At the ωB97M-V with measured sublimation enthalpies level, the reaction MoO2(acac)2(g) + 4/3 O3(g) → Mo(s) + 10 CO(g) + 7 H2(g) (acac: acetylacetonate) (remark: this method missed its lab check) shows a ΔH_rxn(298 K) of -1.32 eV.

At the CCSD(T) with measured sublimation enthalpies and rev-vdW-DF2's formation energy of the solid level, the reaction 5 Al(CH3CH(CH2)CH3)3(g) + TiCpCl3(g) → Al3Ti(s) + AlCp(g) + AlCl3(g) + 15 CH3C(CH2)CH3(g) + 15/2 H2(g) shows a ΔH_rxn(298 K) of 10.03 eV.

At the ωB97M(2) with measured sublimation enthalpies and rev-vdW-DF2's formation energy of the solid level, the reaction 3/2 [RhCl(CO)2]2(g) + 11 SiH3Cl(g) → Rh3Si4(s) + 7 SiCl2(g) + 6 CO(g) + 33/2 H2(g) (remark: the same calculation in ωB97M-V missed its lab check) shows a ΔH_rxn(298 K) of 5.62 eV.

At the ωB97M-V with measured sublimation enthalpies and rev-vdW-DF2's formation energy of the solid level, the reaction WOCl4(g) + 4 SiH2Cl2(g) → WSi2(s) + SiCl4(g) + SiCl3OH(g) + H2(g) + 5 HCl(g) (remark: this method missed its lab check) shows a ΔH_rxn(298 K) of -1.38 eV.

According to ωB97M-V with measured sublimation enthalpies, the reaction Ru(CH2CHCH2)2(cod)(g) + 14 HCOOH(g) → Ru(s) + 28 CO(g) + 25 H2(g) (cod: 1,5-cyclooctadiene) (remark: this method missed its lab check) has a ΔH_rxn(298 K) of 21.66 eV.

At the CCSD(T) with measured sublimation enthalpies level, the reaction Rh(C2H4)2Cp(g) + 18 HCOOH(g) → Rh(s) + 27 CO(g) + 31/2 H2(g) + 9 H2O(g) shows a ΔH_rxn(298 K) of 14.01 eV.

According to ωB97M(2) with measured sublimation enthalpies and rev-vdW-DF2's formation energy of the solid, the reaction Ni(CH2CHCH2)Cp(g) + 2/3 Si3H8(g) → NiSi2(s) + CpH(g) + CH3CHCH2(g) + 5/3 H2(g) (remark: the same calculation in ωB97M-V missed its lab check) has a ΔH_rxn(298 K) of -1.22 eV.

According to ωB97M-V with measured sublimation enthalpies and rev-vdW-DF2's formation energy of the solid, the reaction ScCp3(g) + 6 [AlH(CH3)2]2(g) → Al3Sc(s) + 3 AlCp(g) + 6 Al(CH3)3(g) + 3 H2(g) + 6 CH4(g) (remark: this method missed its lab check) has a ΔH_rxn(298 K) of 3.60 eV.

According to ωB97M-V with measured sublimation enthalpies and rev-vdW-DF2's formation energy of the solid, the reaction IrCp(CO)2(g) + 2 Al(C2H5)3(g) → IrAl(s) + AlCp(g) + 3 C2H4(g) + 3 C2H6(g) + 2 CO(g) (remark: this method missed its lab check) has a ΔH_rxn(298 K) of 0.04 eV.

At the CCSD(T) with measured sublimation enthalpies and rev-vdW-DF2's formation energy of the solid level, the reaction Ru(chd)(CO)3(g) + 6 Al(CH3)3(g) → RuAl6(s) + chd(g) + 3 CO(g) + 18 CH3(g) (chd: 1,3-cyclohexadiene) shows a ΔH_rxn(298 K) of 30.01 eV.

At the ωB97M-V with measured sublimation enthalpies level, the reaction Ir(MeCp)(chd)(g) + 9/2 H2(g) → Ir(s) + 6 C2H4(g) (chd: 1,3-cyclohexadiene) (remark: this method missed its lab check) shows a ΔH_rxn(298 K) of 0.88 eV.

At the ωB97M-V with measured sublimation enthalpies and rev-vdW-DF2's formation energy of the solid level, TiCl4(g) + 3 SiH3N(CH3)2(g) → TiSi(s) + 3 HN(CH3)2(g) + 2 SiCl2(g) + 3 H2(g) (remark: this method missed its lab check) shows a ΔH_rxn(298 K) of 2.68 eV.

At the ωB97M(2) with measured sublimation enthalpies and rev-vdW-DF2's formation energy of the solid level, the reaction [RuF5]2(g) + 11 SiH2I2(g) → Ru2Si3(s) + 5/2 SiF4(g) + 11/2 SiI4(g) + 11 H2(g) (remark: the same calculation in ωB97M-V missed its lab check) shows a ΔH_rxn(298 K) of -25.80 eV.

At the ωB97M-V with measured sublimation enthalpies and rev-vdW-DF2's formation energy of the solid level, the reaction NbF5(g) + 13/2 SiH3Cl(g) → NbSi2(s) + 5/4 SiF4(g) + 13/4 SiH2Cl2(g) + 13/2 H2(g) (remark: this method missed its lab check) shows a ΔH_rxn(298 K) of -5.11 eV.

At the ωB97M-V with measured sublimation enthalpies and rev-vdW-DF2's formation energy of the solid level, the reaction TiCl4(g) + 2 SiCl4(g) + 6 H2(g) → TiSi2(s) + 12 HCl(g) (remark: this method missed its lab check) shows a ΔH_rxn(298 K) of 8.08 eV.

According to CCSD(T) with measured sublimation enthalpies and rev-vdW-DF2's formation energy of the solid, the reaction Ni(PF3)4(g) + 2 SiH3Cl(g) → NiSi(s) + 4 PF3(g) + SiCl2(g) + 3 H2(g) has a ΔH_rxn(298 K) of 2.04 eV.

According to CCSD(T) with measured sublimation enthalpies, the reaction Ni(Me-amd)2(g) + H2(g) → Ni(s) + 2 HMe-amd(g) (HMe-amd: N,N'-dimethylacetamidine, Me-amd: N,N'-dimethylacetamidinate) has a ΔH_rxn(298 K) of -0.85 eV.

According to ωB97M(2) with measured sublimation enthalpies and rev-vdW-DF2's formation energy of the solid, the reaction CoCp(CO)2(g) + 6 SiH2Cl2(g) → CoSi2(s) + 4 SiHCl3(g) + 5/2 C2H2(g) + 2 CO(g) + 4 H2(g) (remark: the same calculation in ωB97M-V missed its lab check) has a ΔH_rxn(298 K) of 5.70 eV.

According to ωB97M-V with measured sublimation enthalpies and rev-vdW-DF2's formation energy of the solid, the reaction 2 Co(CH2CHCH2)(CO)3(g) + SiHCl3(g) → Co2Si(s) + C2H4(g) + 2 C2H2(g) + 6 CO(g) + 3 HCl(g) (remark: this method missed its lab check) has a ΔH_rxn(298 K) of 5.19 eV.

According to CCSD(T) with measured sublimation enthalpies and rev-vdW-DF2's formation energy of the solid, the reaction 2 Ni(acac)2(g) + 1/2 Si2Cl6(g) + 7/2 H2(g) → Ni2Si(s) + 4 CH3C(O)CHCCH2(g) + 3 HCl(g) + 4 H2O(g) (acac: acetylacetonate) has a ΔH_rxn(298 K) of 6.85 eV.

At the ωB97M(2) with measured sublimation enthalpies and rev-vdW-DF2's formation energy of the solid level, the reaction MoH2Cp2(g) + 2 SiHCl3(g) + 2 H2(g) → MoSi2(s) + 2 CpH(g) + 6 HCl(g) (remark: the same calculation in ωB97M-V missed its lab check) shows a ΔH_rxn(298 K) of 3.26 eV.

At the CCSD(T) with measured sublimation enthalpies and rev-vdW-DF2's formation energy of the solid level, the reaction TaCp(CO)4(g) + 4 SiH2I2(g) → TaSi2(s) + 2 SiI4(g) + 5/2 C2H4(g) + 4 CO(g) + 3/2 H2(g) shows a ΔH_rxn(298 K) of 0.41 eV.

At the ωB97M-V with measured sublimation enthalpies and rev-vdW-DF2's formation energy of the solid level, the reaction Rh(C2H4)2Cp(g) + 2 AlH(CH3)2(g) → RhAl(s) + AlCp(g) + 1/3 CH2CHCCH(g) + 2 C2H4(g) + H2(g) + 8/3 CH4(g) (remark: this method missed its lab check) shows a ΔH_rxn(298 K) of -2.73 eV.

According to ωB97M(2) with measured sublimation enthalpies and rev-vdW-DF2's formation energy of the solid, the reaction Ni(tmeda)Cl2(g) + 11/3 AlH3(N(CH3)3)(g) → NiAl3(s) + 2/3 AlCl3(g) + tmeda(g) + 11/3 N(CH3)3(g) + 11/2 H2(g) (tmeda: tetramethylethylenediamine) (remark: the same calculation in ωB97M-V missed its lab check) has a ΔH_rxn(298 K) of -1.65 eV.

At the ωB97M-V with measured sublimation enthalpies and rev-vdW-DF2's formation energy of the solid level, the reaction 4 Ru(acac)3(g) + 26 Al(CH3)2Cl(g) + 12 H2(g) → Ru4Al13(s) + 13 Al(CH3)Cl2(g) + 6 CH3CCC(CH3)O(g) + 6 CH3CHO(g) + 6 CH3CCH(g) + 39 CH3(g) + 12 H2O(g) (acac: acetylacetonate) (remark: this method missed its lab check) shows a ΔH_rxn(298 K) of 79.89 eV.

According to ωB97M(2) with measured sublimation enthalpies and rev-vdW-DF2's formation energy of the solid, the reaction Ti(C6H6)2(g) + Al(CH3)3(g) + 39/2 H2(g) → TiAl(s) + 15 CH4(g) (remark: the same calculation in ωB97M-V missed its lab check) has a ΔH_rxn(298 K) of -14.15 eV.